First-principles data

Q: What does hybrid DFT (HSE06) give for a neutral Ni-on-P antisite defect in ZrNi4P2 (P42/mnm) (28-site supercell, all Δμ = 0 relative to the elemental phases) (remark: doubtful: it includes the strain energy of another functional's geometry)?
A: The formation energy E_f is 3.58 eV.

Task: estimate the DFT (r2SCAN) result for a neutral Ti vacancy (site 1 of 4) in Ti7CN6 (C2/m) (42-atom cell, from the pure elements).
Answer: formation energy E_f 4.30 eV

Task: estimate the DFT-PBEsol result for a neutral vacant Zr site (next to 3 Pd, 12 Zn and 1 Zr) in Zr3PdZn8 (Cm) (36-site supercell, all Δμ = 0 relative to the elemental phases).
Answer: formation energy E_f 2.56 eV

Task: estimate the GAM result for a neutral Li interstitial in CsLaPbF6 (P3) (27-site supercell, all Δμ = 0 relative to the elemental phases) (remark: doubtful: it includes the strain energy of another functional's geometry).
Answer: formation energy E_f 0.79 eV

Task: estimate the DFT (r2SCAN) result for a neutral native Cd interstitial in AgCd3PS6 (Cc) (44-site supercell, all Δμ = 0 relative to the elemental phases).
Answer: formation energy E_f 1.00 eV

Task: estimate the DFT-PBEsol result for a neutral vacant Al site in YGaAl2 (P4/mmm) (32-site supercell, all Δμ = 0 relative to the elemental phases).
Answer: formation energy E_f 1.07 eV

Q: What does DFT (LDA) give for a neutral vacant Cu site (site 2 of 5) in SrMgCu10 (Pmmm) (24-site supercell, all Δμ = 0 relative to the elemental phases) (remark: doubtful: it includes the strain energy of another functional's geometry)?
A: The formation energy E_f is 1.46 eV.

Q: What does DFT-PBEsol give for a neutral B interstitial in TaPt12Al3 (P4/mmm) (32-atom cell, from the pure elements)?
A: The formation energy E_f is 1.52 eV.

Q: What does DFT-PBEsol give for a neutral O vacancy (site 2 of 8) in Cd3Ga2GeO8 (Cm) (28-atom cell, from the pure elements)?
A: The formation energy E_f is 3.02 eV.

Task: estimate the SOGGA result for a neutral Al vacancy (next to 5 Al, 5 Co and 4 Ru) in RuCo3CuAl3 (P4mm) (32-atom cell, from the pure elements) (remark: doubtful: it includes the strain energy of another functional's geometry).
Answer: formation energy E_f 4.06 eV

Q: What does DFT (r2SCAN) give for a neutral Se-on-Pd antisite defect in PdBiSe (P3m1) (27-site supercell, all Δμ = 0 relative to the elemental phases)?
A: The formation energy E_f is 0.65 eV.

Task: estimate the DFT (r2SCAN) result for a neutral K vacancy (site 1 of 2) in K2YBiS4 (P2/m) (32-atom cell, from the pure elements).
Answer: formation energy E_f 3.48 eV